DFT results

Hf₃GeO₈ (P2/m, monoclinic), yttrium incorporated on the hafnium sublattice (site 1 of 2), 1 out of 6; r2SCAN+rVV10; calculated width of the largest electronic gap close to E_F: 2.908 eV; calculated HOMO-LUMO gap: 0.448 eV